When Fe3GaSn2 in P6/mmm is calculated with DFT-PBEsol, the average volume per atom is 16.3 Å³ per atom. When RbInF2Cl2 in P4/mmm is calculated with DFT-HSE06, the theoretical density is 3.473 g cm⁻³, the average nearest-neighbor distance ⟨d$_{NN}$⟩ is 2.448 angstrom, the unit-cell parameter a is 4.222 angstrom, the c is 8.295 angstrom and the Rb-site bond length averaged over the 8 nearest neighbours is 3.427 angstrom.